First-principles data

compound & symmetry & system & functional & remark & Franck–Condon energy E$_{FC}$ in final charge state 0, from the ground-state geometry of initial charge state -1 [eV] & Huang–Rhys factor S for relaxation in charge state 0 from the geometry of charge state -1 & effective vibrational energy ħΩ of the charge 0 state along the 0/-1 configuration coordinate [meV] & Franck–Condon energy E$_{FC}$ in final charge state -1, from the ground-state geometry of initial charge state 0 [eV] & Huang–Rhys factor S for relaxation in charge state -1 from the geometry of charge state 0 & effective vibrational energy ħΩ of the charge -1 state along the 0/-1 configuration coordinate [meV] \\
\hline
carbon & Fd-3m, #227 & substitutional germanium impurity neighboring hydrogen in an interstitial position, spin state with total moment 1 μB for defect charge 0 and 0 μB for defect charge -1, metastable form of the defect at charge 0 & DD-r²SCAN & the pair isn't bound at some charges; such values missed their lab check & 0.15 & 1.8 & 79 & 0.16 & 1.9 & 84 \\